Calculated properties

At the r2SCAN level, a neutral missing magnesium atom in LiNbO3-type MgSiO3 (40-atom cell) shows an average outward movement of the atoms coordinating the defect site of 0.090 Å and a maximum change in position of a host atom of 0.166 Å.